When Zr0.5Ti0.5O2 (Pbcn) is measured, the refractive index is 2.2 (film, at 500 nm). With PBEsol, we obtain for tetragonal ordered Zr0.5Ti0.5O2 (space group #119) a lowest ω_opt(Γ) (< 0 if imaginary) of -143.8 1/cm, a direction-averaged optical dielectric constant of 5.579, a polarization-averaged long-wavelength refractive index of 2.362 and a refractive index difference ne − no of -0.150.
With r²SCAN, we obtain for monoclinic Na3LiSr2O4 (space group #8) (+2% biaxial strain in the (100) plane) a lattice constant a of 13.88 Å, a lattice parameter b of 3.727 Å, a c-axis lattice parameter of 6.473 Å, a mass density of 3.531 g/cm3, a nearest-neighbor distance averaged over all atoms of 2.284 Å and a min. O–1NN distance of 1.998 Å.
Calculations on Co3Al2Ge2 (space group Immm) (on the lattice of Co3Ga2Ge2) with LDA yield a N(E) within ~0.2 eV of EF of 0.507 states/eV per atom.
With PBEsol, we obtain for orthorhombic Mg6AlSn (space group #38) a N(E) within ~0.2 eV of EF of 0.359 states/eV per atom.
With PBEsol, we obtain for cubic platinum ditelluride (space group #227) a Voigt–Reuss–Hill shear modulus of 13.92 GPa, a Young's modulus (Voigt–Reuss–Hill average) of 36.51 GPa, a single-crystal elastic constant C11 of 46.94 GPa, a single-crystal elastic constant C12 of 25.03 GPa, a single-crystal elastic constant C44 of 16.33 GPa and a Poisson's ratio (Voigt–Reuss–Hill average) of 0.312.
Calculations on tetragonal TaAgGa (space group #129) (on the lattice of VAgGa) with r²SCAN yield a nearest-neighbor distance averaged over all atoms of 2.673 Å and an average distance from the Ta site to its 9 nearest neighbors of 2.726 Å.
With RPA@r2SCAN, we obtain for cubic MgTiCuZn (space group #216) a ΔHf of -0.09 eV/atom.
With HSE06, we obtain for Pt2CuLi (space group Pmmm) a polycrystalline transverse sound velocity of 1.848 km s⁻¹ and a Debye temperature (elastic) of 259.2 K.